Calculated properties

We ran DFT-r2SCAN on Ti4NiPd (Cmmm) and found that its ΔE_f is -0.36 eV per atom.

We ran BLYP on Mo2Ru3Ag3 (Amm2) (remark: doubtful: it includes the strain energy of another functional's geometry) and found that its ΔE_f is 0.42 eV per atom.

We ran DFT-r2SCAN on Be2Zn4Se2Te3S (Cm) and found that its ΔE_f is -0.69 eV per atom.

When Cs2AgGaF6 (Fm-3m) is calculated with PET-MAD-S 1.6 (machine-learned potential), the ΔE_f is -2.71 eV per atom.

When Rb2KZrOF5 (I4mm) is calculated with DFT-r2SCAN, the ΔE_f is -3.35 eV per atom.

When ZrTi2Ni3Si3 (P3m1) is calculated with DFT-PBEsol, the ΔE_f is -0.83 eV per atom.

We ran rMS-RPBEl on ordered Cs0.5Rb1.5Se (P-4m2) and found that its ΔE_f is -1.06 eV per atom.

We ran RPA@PBEsol on L12 Ni3Fe (Pm-3m) (remark: doubtful: it includes the strain energy of another functional's geometry) and found that its ΔE_f is -0.11 eV per atom.

When Li3Ba2SrP3 (R32) is calculated with DFT-PBEsol, the ΔE_f is -0.92 eV per atom.

When NaLaSeS (C2/m) is calculated with PBEsol+D3(BJ), the ΔE_f is -1.93 eV per atom.

We ran DFT-r2SCAN on MgZn5Se4Te2 (P3m1) and found that its ΔE_f is -0.82 eV per atom.

When BeCd2ZnTe4 (I-4) is calculated with DFT-r2SCAN, the ΔE_f is -0.53 eV per atom.

When ordered Mg0.2Cd0.8Se (R3m) is calculated with TM (remark: doubtful: it includes the strain energy of another functional's geometry), the ΔE_f is -0.66 eV per atom.

When HfOsP (P-62m) is calculated with TM (remark: doubtful: it includes the strain energy of another functional's geometry), the ΔE_f is -0.97 eV per atom.

When LuLiO2 (P63/mmc) is calculated with mBEEF, the ΔE_f is -3.10 eV per atom.

When ordered ZnS0.2Se0.8 (R3m) is calculated with DFT-r2SCAN, the ΔE_f is -0.87 eV per atom.

We ran DFT-PBEsol on MgAs2O6 (C2/m) and found that its ΔE_f is -1.52 eV per atom.

When Ba2TiPbO6 (Fm-3m) is calculated with rSCAN, the ΔE_f is -2.71 eV per atom.

When BaCuZnGa (R3m) is calculated with DFT-HSE06, the ΔE_f is -0.27 eV per atom.

We ran LAK on ScNi2Al (P63/mmc) and found that its ΔE_f is -0.51 eV per atom.

When GaAl2N2P (P21) is calculated with AM05 (remark: doubtful: it includes the strain energy of another functional's geometry), the ΔE_f is -0.82 eV per atom.

We ran MS-PBEl on Fe4Ga3 (I4/mmm) (remark: doubtful: it includes the strain energy of another functional's geometry) and found that its ΔE_f is -0.12 eV per atom.

When ordered In0.5Ga0.5As0.5P0.5 (I212121) is calculated with r2SCAN+D3(BJ) (remark: doubtful: it includes the strain energy of another functional's geometry), the ΔE_f is -0.41 eV per atom.

We ran DFT-HSE06 on ordered Ta0.5Nb0.5S (P-31m) and found that its ΔE_f is -0.95 eV per atom.